Computed values

ScSb3Se4Te2, nanosheet by revTPSS (remark: doubtful) -> ionization potential 5.71 eV
NaCaCoH6 [F-43m], (110) surface, 9.8 Å film by TASK -> ionization potential 4.57 eV